Simulation summary

We ran r2SCAN+rVV10 on C₃₀H₃₀N₈O₆ (#2) and found that its calculated direct band gap is 2.80 eV.